Calculated properties

B-doped anatase TiO2 with 1 B on the Ti sublattice and 1 H at interstitial sites per 8 f.u., most stable configuration found, fully relaxed cell, P1 symmetry, ideal anatase axes with a ≤ b by DFT-PBEsol (remark: the same calculation in r2SCAN+rVV10 missed its lab check; the cell is polar, so this may be a frozen ferroelectric's response) → soft-mode frequency (E ∥ a) 132 cm^-1, frequency of the soft mode polarized along b 119 cm^-1, c-axis soft-mode frequency 325 cm^-1, ratio of the soft-mode dielectric strength to the ionic permittivity along a 0.19, fraction of the b-axis ionic permittivity due to the soft mode 0.22, soft-mode fraction of the ionic dielectric constant along c 0.13
perovskite SrTiO3 with 1 Ba for Sr in 4 formula units, (001) film at +2% biaxial strain, space group Pmm2, pseudocubic axes a ≤ b by r2SCAN+rVV10 (remark: this method missed its lab check; functionals give different space groups; for one orientation of the dopants; the cell is polar, so this may be a frozen ferroelectric's response; r2SCAN+rVV10 missed a lab check of how strain shifts anatase's soft mode; omits the quantum motion that keeps real SrTiO3 non-polar) → soft-mode frequency (E ∥ a) 117 cm^-1, frequency of the soft mode polarized along b 117 cm^-1, c-axis soft-mode frequency 132 cm^-1, ratio of the soft-mode dielectric strength to the ionic permittivity along a 0.18, fraction of the b-axis ionic permittivity due to the soft mode 0.18, soft-mode fraction of the ionic dielectric constant along c 0.23
rutile TiO2 with 1 Dy for Ti and 1 Ta for Ti in 8 formula units, lowest arrangement found, stress-free, space group Cm, the ideal rutile cell's axes a ≤ b by r2SCAN+rVV10 (remark: this method missed its lab check; the cell is polar, so this may be a frozen ferroelectric's response; undoped rutile TiO2 comes out much too soft) → soft-mode frequency (E ∥ a) 15 cm^-1, frequency of the soft mode polarized along b 15 cm^-1, c-axis soft-mode frequency 87 cm^-1, ratio of the soft-mode dielectric strength to the ionic permittivity along a 0.42, fraction of the b-axis ionic permittivity due to the soft mode 0.42, soft-mode fraction of the ionic dielectric constant along c 0.42
perovskite SrTiO3 with 1 Al for Ti and 1 F for O in 8 formula units, lowest arrangement found, stress-free, space group P1, pseudocubic axes a ≤ b ≤ c by DFT (LDA) (remark: the same calculation in r2SCAN+rVV10 missed its lab check; the cell is polar, so this may be a frozen ferroelectric's response; omits the quantum motion that keeps real SrTiO3 non-polar) → soft-mode frequency (E ∥ a) 100 cm^-1, frequency of the soft mode polarized along b 100 cm^-1, c-axis soft-mode frequency 33 cm^-1, ratio of the soft-mode dielectric strength to the ionic permittivity along a 0.24, fraction of the b-axis ionic permittivity due to the soft mode 0.11, soft-mode fraction of the ionic dielectric constant along c 0.13
rutile TiO2 with 1 Pb for Ti and 2 Ta for Ti in 8 formula units, lowest arrangement found, stress-free, space group Cm, the ideal rutile cell's axes a ≤ b by DFT-PBEsol (remark: the same calculation in r2SCAN+rVV10 missed its lab check; the cell is polar, so this may be a frozen ferroelectric's response; undoped rutile TiO2 comes out much too soft) → soft-mode frequency (E ∥ a) 191 cm^-1, frequency of the soft mode polarized along b 191 cm^-1, c-axis soft-mode frequency 169 cm^-1, ratio of the soft-mode dielectric strength to the ionic permittivity along a 0.18, fraction of the b-axis ionic permittivity due to the soft mode 0.18, soft-mode fraction of the ionic dielectric constant along c 0.23
rutile TiO2 with 2 Ga for Ti and 1 O vacancy in 24 formula units, lowest arrangement found, stress-free, space group Amm2, the ideal rutile cell's axes a ≤ b by r2SCAN+rVV10 (remark: this method missed its lab check; undoped rutile TiO2 comes out much too soft) → soft-mode frequency (E ∥ a) 60 cm^-1, frequency of the soft mode polarized along b 60 cm^-1, c-axis soft-mode frequency 64 cm^-1, ratio of the soft-mode dielectric strength to the ionic permittivity along a 0.12, fraction of the b-axis ionic permittivity due to the soft mode 0.12, soft-mode fraction of the ionic dielectric constant along c 0.15
rutile TiO2, (001) film strained 50% of the way to the lattice of WO2, space group I-4, the ideal rutile cell's axes a ≤ b by r2SCAN+rVV10 (remark: this method missed its lab check; r2SCAN+rVV10 missed a lab check of how strain shifts anatase's soft mode; undoped rutile TiO2 comes out much too soft) → soft-mode frequency (E ∥ a) 115 cm^-1, frequency of the soft mode polarized along b 115 cm^-1, c-axis soft-mode frequency 151 cm^-1, ratio of the soft-mode dielectric strength to the ionic permittivity along a 0.54, fraction of the b-axis ionic permittivity due to the soft mode 0.54, soft-mode fraction of the ionic dielectric constant along c 0.90
rutile TiO2 with 2 Al_Ti and 1 V_O per 8-f.u. cell, most stable candidate in the search, -1% biaxially strained (100) layer with P1 symmetry, rutile prototype axes by r2SCAN+rVV10 (remark: this method missed its lab check; r2SCAN+rVV10 missed a lab check of how strain shifts anatase's soft mode; undoped rutile TiO2 comes out much too soft) → soft-mode frequency (E ∥ a) 269 cm^-1, frequency of the soft mode polarized along b 281 cm^-1, c-axis soft-mode frequency 129 cm^-1, ratio of the soft-mode dielectric strength to the ionic permittivity along a 0.10, fraction of the b-axis ionic permittivity due to the soft mode 0.10, soft-mode fraction of the ionic dielectric constant along c 0.12
TiO2 anatase, (101) epilayer, biaxial strain +1%, SG C2/m, parent anatase axes by DFT (LDA) (remark: the same calculation in r2SCAN+rVV10 missed its lab check; r2SCAN+rVV10 missed a lab check of how strain shifts anatase's soft mode) → soft-mode frequency (E ∥ a) 255 cm^-1, frequency of the soft mode polarized along b 218 cm^-1, c-axis soft-mode frequency 340 cm^-1, ratio of the soft-mode dielectric strength to the ionic permittivity along a 0.73, fraction of the b-axis ionic permittivity due to the soft mode 0.83, soft-mode fraction of the ionic dielectric constant along c 0.99
Sr-site co-substituted SrTiO3 perovskite (1 La + 1 Na, 4-f.u. cell), lowest-energy config. found, stress = 0, SG P1, pseudocubic a ≤ b ≤ c by r2SCAN+rVV10 (remark: this method missed its lab check; functionals disagree on how polar it is; the soft mode is very sensitive to the pseudopotentials; the cell is polar, so this may be a frozen ferroelectric's response; its symmetry isn't settled; omits the quantum motion that keeps real SrTiO3 non-polar) → soft-mode frequency (E ∥ a) 24 cm^-1, frequency of the soft mode polarized along b 24 cm^-1, c-axis soft-mode frequency 105 cm^-1, ratio of the soft-mode dielectric strength to the ionic permittivity along a 0.20, fraction of the b-axis ionic permittivity due to the soft mode 0.91, soft-mode fraction of the ionic dielectric constant along c 0.11
Ca-alloyed SrTiO3 perovskite with 4 Ca on the Sr sublattice per 8 formula units, epitaxial (001) film, in-plane biaxial strain of +1%, single quasirandom supercell in space group Pm, a ≤ b in pseudocubic notation by r2SCAN+rVV10 (remark: this method missed its lab check; the perovskite cell's tilts and polarity may come from its cation order; for one orientation of the dopants; the cell is polar, so this may be a frozen ferroelectric's response; r2SCAN+rVV10 missed a lab check of how strain shifts anatase's soft mode; omits the quantum motion that keeps real SrTiO3 non-polar) → soft-mode frequency (E ∥ a) 184 cm^-1, frequency of the soft mode polarized along b 58 cm^-1, c-axis soft-mode frequency 101 cm^-1, ratio of the soft-mode dielectric strength to the ionic permittivity along a 0.13, fraction of the b-axis ionic permittivity due to the soft mode 0.70, soft-mode fraction of the ionic dielectric constant along c 0.21
Y-doped rutile TiO2 with 1 Y replacing Ti and 1 interstitial H per 16 formula units, space group P1, lowest-energy configuration sampled, fully relaxed at zero pressure, a ≤ b in the parent rutile frame by r2SCAN+rVV10 (remark: this method missed its lab check; the rutile cell can't hold a distortion that may lower it; the cell is polar, so this may be a frozen ferroelectric's response; undoped rutile TiO2 comes out much too soft) → soft-mode frequency (E ∥ a) 42 cm^-1, frequency of the soft mode polarized along b 49 cm^-1, c-axis soft-mode frequency 54 cm^-1, ratio of the soft-mode dielectric strength to the ionic permittivity along a 0.26, fraction of the b-axis ionic permittivity due to the soft mode 0.43, soft-mode fraction of the ionic dielectric constant along c 0.11
perovskite LaLuO3, (001) film at +3% biaxial strain, space group P21/m, pseudocubic axes a ≤ b by DFT-PBEsol (remark: the same calculation in r2SCAN+rVV10 missed its lab check; r2SCAN+rVV10 missed a lab check of how strain shifts anatase's soft mode) → soft-mode frequency (E ∥ a) 70 cm^-1, frequency of the soft mode polarized along b 69 cm^-1, c-axis soft-mode frequency 121 cm^-1, ratio of the soft-mode dielectric strength to the ionic permittivity along a 0.20, fraction of the b-axis ionic permittivity due to the soft mode 0.36, soft-mode fraction of the ionic dielectric constant along c 0.13
B1 MgO with 6 substitutional Be on the Mg sublattice per 16-formula-unit supercell, single quasirandom supercell with P1 symmetry at zero stress, pseudocubic axes a, b, c from shortest to longest by r2SCAN+rVV10 (remark: this method missed its lab check; the rock-salt cell is probably only metastable; the rock-salt cell is far from its ideal form) → soft-mode frequency (E ∥ a) 338 cm^-1, frequency of the soft mode polarized along b 156 cm^-1, c-axis soft-mode frequency 101 cm^-1, ratio of the soft-mode dielectric strength to the ionic permittivity along a 0.06, fraction of the b-axis ionic permittivity due to the soft mode 0.11, soft-mode fraction of the ionic dielectric constant along c 0.15
perovskite SrTiO3 with 1 Bi for Sr and 1 Li for Sr in 4 formula units, lowest arrangement found, stress-free, space group Pm, pseudocubic axes a ≤ b ≤ c by DFT (LDA) (remark: the same calculation in r2SCAN+rVV10 missed its lab check; the cell is polar, so this may be a frozen ferroelectric's response; omits the quantum motion that keeps real SrTiO3 non-polar) → soft-mode frequency (E ∥ a) 82 cm^-1, frequency of the soft mode polarized along b 80 cm^-1, c-axis soft-mode frequency 80 cm^-1, ratio of the soft-mode dielectric strength to the ionic permittivity along a 0.23, fraction of the b-axis ionic permittivity due to the soft mode 0.12, soft-mode fraction of the ionic dielectric constant along c 0.36
Ruddlesden-Popper Sr4Ti3O10 with 1 Zr for Ti in 2 formula units, stress-free, space group C2/m, the ideal Ruddlesden-Popper cell's axes a ≤ b by DFT (LDA) (remark: the same calculation in r2SCAN+rVV10 missed its lab check) → soft-mode frequency (E ∥ a) 99 cm^-1, frequency of the soft mode polarized along b 96 cm^-1, c-axis soft-mode frequency 136 cm^-1, ratio of the soft-mode dielectric strength to the ionic permittivity along a 0.19, fraction of the b-axis ionic permittivity due to the soft mode 0.19, soft-mode fraction of the ionic dielectric constant along c 0.23